DFT results

Formula; Case; Functional; Remark; Shortest bond from adsorbate O to surface Al [Å]; Largest change in C-O bond length on adsorption [Å]; Largest change in C-H bond length on adsorption [Å]
EtOH adsorbed on amorphous Al2O3 with 7.2 OH per nm²; non-dissociative adsorption, θ = 0.90 nm⁻²; r2SCAN+rVV10; "one small patch, and a learned potential made the glass; the surface is metastable, as it has a lower form"; 1.97; 0.028; -0.011